DFT results

VRu3Si2 [P4/mmm], 99Ru Mössbauer spectrum; r2SCAN meta-GGA; average Mössbauer isomer shift (IS) referenced to ruthenium metal -0.29 mm/s
tetragonal Hf4VRu5 [P4/mmm, #123], 99Ru Mössbauer spectrum; r2SCAN meta-GGA; average Mössbauer isomer shift (IS) referenced to ruthenium metal -0.08 mm/s
rhombohedral Y3ScRu8 [R3m, #160], 99Ru Mössbauer spectrum; r2SCAN meta-GGA; average Mössbauer isomer shift (IS) referenced to ruthenium metal 0.16 mm/s
Ta2Ru3Pd3 [Pmmm], 99Ru Mössbauer spectrum; r2SCAN meta-GGA; average Mössbauer isomer shift (IS) referenced to ruthenium metal -0.11 mm/s